Simulation summary

According to r²SCAN+rVV10, ordered Ga0.875Al0.125Sb (F-43m) has a shortest Ga–Sb bond length of 2.64 angstrom and a shortest Al–Sb bond length of 2.65 angstrom.